Calculated properties

| Compound | Symmetry | System | Method | Remark | C_Q(⁹¹Zr) [MHz] | Site spin magnetisation (Voronoi-cell integration) [electrons] |
|---|---|---|---|---|---|---|
| monoclinic ZrO2 | P21/c | La on Zr's site next to La on Zr's site, charge -1, spin 1/2, about C1 symmetry, nucleus: Zr with 7 O at 2.05 to 2.27 Å, 2.18 Å from the atom with the most spin | DD-PBE0 on HSE06 geometries | this charge is never the stable one | 27.4 | -0.013 |